r²SCAN run on Fe6Ga2N (space group P4/mmm), +0.8% biaxial strain in the (001) plane finished: mean density of states in a window of roughly ±0.2 eV centred on E_F = 0.555 states/eV per atom, near-E_F spin polarization = -48.98 %, maximum local spin moment = 2.706 μ_B
PET-MAD-S 1.6 (machine-learned potential) run on Ca2Pt2Pd2P3 (space group I-4m2) finished: min. optical phonon freq. at Γ (imag. as negative) = 59.46 cm⁻¹